We ran OFR2 on Sn2GeSi4C3 in #8 (remark: doubtful: it includes the strain energy of another functional's geometry) and found that its formation energy is 0.3 eV/atom. When a neutral Ni vacancy in Ni2B in Fm-3m (24-atom cell) is calculated with HSE06, the DOS within ~0.4 eV of EF is 0.226 states/eV per atom.